TaZrSe4 (C2/m) was studied in r2SCAN+rVV10, where its magnitude of C_Q(Ta) equals 1108 MHz and its highest Ta NQR frequency equals 233 MHz.
MnVO4·H2O (C2/c) was studied in r2SCAN+U, where its magnitude of C_Q(V) equals 2.07 MHz, its highest V NQR frequency equals 0.417 MHz, its electric field gradient (EFG) V_zz at hydrogen nuclei equals 3.30 ×10²¹ V/m², its H quadrupolar asymmetry parameter η_Q equals 0.09, its magnitude of C_Q(H) equals 0.228 MHz and its highest H NQR frequency equals 0.176 MHz.
Zr2TaRu3 (Cmmm) was studied in r2SCAN, where its magnitude of C_Q(Ta) equals 227 MHz and its highest Ta NQR frequency equals 44.5 MHz.
Within r2SCAN, Al6TaTi (P4/mmm) is found to have a magnitude of C_Q(Ta) of 1620 MHz and a highest Ta NQR frequency of 347 MHz.
Pd3SrBaP3 (Immm) was studied in r2SCAN, where its magnitude of C_Q(Sr) equals 13.6 MHz and its highest Sr NQR frequency equals 2.23 MHz.
orthorhombic MnLuO3 was studied in r2SCAN+U, where its magnitude of C_Q(Mn) equals 9.14 MHz and its highest Mn NQR frequency equals 2.66 MHz.
Sc4Ni2Pd (R-3m) was studied in r2SCAN, where its magnitude of C_Q(Pd) equals 6.20 MHz and its highest Pd NQR frequency equals 1.86 MHz.
ZnTi2Zr2 (C2/c) was studied in r2SCAN, where its magnitude of C_Q(Ti) equals 11.5 MHz, its highest Ti NQR frequency equals 2.45 MHz, its electric field gradient (EFG) V_zz at zinc nuclei equals -1.84 ×10²¹ V/m², its Zn quadrupolar asymmetry parameter η_Q equals 0.11, its magnitude of C_Q(Zn) equals 5.43 MHz and its highest Zn NQR frequency equals 1.62 MHz.
Zn2Pt2NiTi2Mg (P-4m2) was studied in r2SCAN, where its magnitude of C_Q(Ti) equals 3.59 MHz, its highest Ti NQR frequency equals 0.769 MHz, its electric field gradient (EFG) V_zz at nickel nuclei equals -1.41 ×10²¹ V/m², its Ni quadrupolar asymmetry parameter η_Q equals 0.04, its magnitude of C_Q(Ni) equals 5.52 MHz and its highest Ni NQR frequency equals 2.76 MHz.
AlZnCu5 (Cmcm) was studied in r2SCAN, where its magnitude of C_Q(Al) equals 11.7 MHz and its highest Al NQR frequency equals 3.48 MHz.
AgCuCa (P-6m2) was studied in r2SCAN, where its magnitude of C_Q(Cu) equals 20.3 MHz, its highest Cu NQR frequency equals 10.1 MHz, its electric field gradient (EFG) V_zz at silver nuclei equals 7.87 ×10²¹ V/m² and its Ag quadrupolar asymmetry parameter η_Q equals 0.00.
Rb4CuGe2O7 (P-1) was studied in r2SCAN+U, where its magnitude of C_Q(Ge) equals 49.8 MHz and its highest Ge NQR frequency equals 8.02 MHz.